First-principles data

clean Si(001)-2×1, band of the symmetric Si-H stretch of SiH3 bonded to Si (one mode per cell) at the reacting site after the step SiH4(g) → SiH3* + H* (at the two atoms of one dimer (bare Si and bare Si)), 2.4 nm² cell by r2SCAN+rVV10 (remark: the product may have lower forms) → ω_harm 2194 cm-1, 0→1 transition wavenumber (Morse oscillator estimate) 2117 cm-1, ω_harm (D in place of H) 1562 cm-1
α-cristobalite SiO2(101) surface with 4.9 single silanol groups per nm², band of the Si-O stretch of OH bonded to Si (mixed with the motion of the slab's own bonds; the higher in wavenumber of 2 such; one mode per cell) at the reacting site after the step O-H* + HfCp(NMe2)3 → O-Hf(C5H5)(NMe2)2* + HNMe2, 1.6 nm² cell by GGA-PBEsol (remark: such values missed their lab check in r2SCAN+rVV10; the product may have lower forms) → ω_harm 981 cm-1